{"formula": "Ir_3 adsorbed on TMS-functionalized α-cristobalite SiO2(101) (2.4 O-TMS and 2.4 OH groups per nm²)", "case": "most stable flat-lying geometry", "xc": "r2SCAN+rVV10", "remark": "may include a change of the surface itself; an atom lies within the surface; the flat form isn't level", "Q_Bader of the cluster [e]": 0.01}